Simulation summary

Ti3AgN (Pm-3m)
functional: r²SCAN
field gradient Vzz (Ti): -7.72 ×10²¹ V/m²
field gradient's asymmetry (Ti): 0.01
quadrupole coupling size (Ti): 46.1 MHz
highest NQR line (Ti): 9.88 MHz
field gradient Vzz (Ag): -0.35 ×10²¹ V/m²
field gradient's asymmetry (Ag): 0.00

Sc3Pt2Sn3 (P-62m)
functional: r²SCAN
field gradient Vzz (Sc): 3.44 ×10²¹ V/m²
field gradient's asymmetry (Sc): 0.60
quadrupole coupling size (Sc): 18.3 MHz
highest NQR line (Sc): 3.78 MHz
field gradient Vzz (Sn): -10.2 ×10²¹ V/m²
field gradient's asymmetry (Sn): 0.06